DFT results

crystal  space group  theory  calculated VBM–CBM gap [eV]
Cd3Zn4Se7  R3m  DD-r2SCANH  1.89
SrMgAu2In2  P-3m1  DFT-LDA  0.00
AlIn7N8  P3m1  SCAN0  1.77
Ge2InScSe5  P3m1  rVV10  0.00